Simulation summary

According to r2SCAN, Ti3Ru [Immm] has a total magnetic moment per atom of 0.0 μB per atom. According to r2SCAN, CoAl4 [Cmmm] has a total magnetic moment per atom of 0.0 μB per atom. At the r2SCAN level, CaPdIn [Pnma] shows a total magnetic moment per atom of 0.0 μB per atom. According to r2SCAN, Y2Ni5Cu5 [Pmmm] has a total magnetic moment per atom of 0.0 μB per atom.